According to DFT (r2SCAN), a Co-on-Mn substitution in tetragonal MnFeRh₄Al₂ (P4/mmm, tetragonal) (1 in every 4 substituted) has a DOS within ~0.4 eV of EF of 0.233 states/eV per atom, a spin polarization ratio near the Fermi energy of 17.37 %, a total magnetization of the cell of 34.11 Bohr magnetons and a largest single-site spin moment (m_max) of 3.915 Bohr magnetons.
At the DFT-PBEsol level, a neutral Se-on-Te antisite (next to 3 Cd and 1 Mg) in MgCd4Se2Te3 (Cm) (30-atom cell, from the pure elements) shows a defect formation enthalpy ΔHf of -0.43 eV.
At the DFT-PBEsol level, the (001) surface of Ba5P4 (Cmce) (12.5 Å film) shows a calculated bandgap energy of 0.75 eV.
At the hybrid DFT (HSE06) level, a (101) slab of tetragonal Hf₃Ge₂ (P4/mbm, tetragonal) (t_film = 9.7 Å) (remark: doubtful: it includes the strain energy of another functional's geometry) shows a surface energy of 2.31 J/m^2.